First-principles data

Compound  Symmetry  Case  Functional  Remark  Result
Rb2Zn5As4  Cmcm, No. 63  -  r²SCANh  -  calculated direct band gap 1.50 eV; calculated electronic band gap Eg with SOC included 0.98 eV; calculated density 5.47 g/cc; energy above the convex hull of competing phases 4 meV atom⁻¹
In2GeTe  R-3m, No. 166  -  r²SCAN+rVV10  -  mean atomic volume 29.6 Å3/atom
orthorhombic barium indate  -  -  DFT (r2SCAN)  -  calculated density 6.33 g/cc; energy above the convex hull of competing phases 2 meV atom⁻¹; cohesive energy per atom 4.87 eV atom⁻¹
TbNb6Sn6  P6/mmm, No. 191  -  DFT (r2SCAN)  -  calculated density 8.53 g/cc; energy above the convex hull of competing phases -21 meV atom⁻¹; density of states at the Fermi level 0.17 per eV per atom
AgCu3Ga4Se8  P1  -  r²SCAN+rVV10  -  E_f -0.54 eV atom⁻¹
silver hexafluorosilicate  C2/m, No. 12  -  r²SCAN+rVV10  -  mean atomic volume 12.3 Å3/atom
D019 yttrium trialuminide  -  -  DFT (r2SCAN)  -  calculated energy band gap 0.00 eV
(130) BaNiAl4 surface  Cmcm, No. 63  non-spin-polarized  DFT (r2SCAN)  -  surface energy 0.50 J/m2
Ti3GeO8  Immm, No. 71  -  HSEsol  -  mean atomic volume 9.8 Å3/atom
SrGaGe  P6_3/mmc, No. 194  -  r²SCAN+rVV10  -  surface energy of the most stable facet and termination 0.74 J/m2
(21-30) hexagonal perovskite Ba3MgRu2O9 surface  -  -  DFT (r2SCAN)  may be polar  surface energy 1.21 J/m2
TlAsS2  P21/c  -  r²SCAN+rVV10  -  magnetic moment per atom 0.00 μB per atom
CaPt4In6  P-6m2, No. 187  neutral missing In atom, In-rich chemical potentials  DFT (r2SCAN)  -  energy of formation 1.53 eV
Hg2CdS3  Cc, No. 9  -  hybrid DFT (HSE06)  -  calculated energy band gap 0.95 eV
(012) fluoranil surface  P2_1/c, No. 14  -  r²SCAN+rVV10  -  surface energy 0.19 J/m2
Li7W5O16  P1, No. 1  -  r²SCAN+U+rVV10  -  bulk modulus B 99 GPa
Co23Rh24CdAs24  Pm, No. 6  -  DFT (r2SCAN)  -  modulus of elasticity in shear 55 GPa; elastic modulus 150 GPa
(211) NiZn4 surface  I4/m, No. 87  non-spin-polarized  DFT (r2SCAN)  -  surface energy 1.28 J/m2
(10-10) Zr2TlN MAX phase surface  -  -  DFT (r2SCAN)  -  surface energy 1.38 J/m2
Sr2Sn3O8  C2/m, No. 12  -  DFT (r2SCAN)  -  magnetic moment per atom 0.00 μB per atom
Mg4TeSe3  R3m, No. 160  -  DD-RSH-CAM  -  calculated DD-RSH-CAM band gap 3.22 eV
Heusler Fe2TiAl  -  -  DFT (r2SCAN)  -  calculated density 6.26 g/cc; energy above the convex hull of competing phases 40 meV atom⁻¹; density of states at the Fermi level 0.57 per eV per atom
Tb2Ta3Si4  P21/c  -  DFT (r2SCAN)  -  E_f -0.81 eV atom⁻¹
rhombohedral LaCuO3  -  -  r²SCAN+U  -  modulus of elasticity in shear 71 GPa; elastic modulus 187 GPa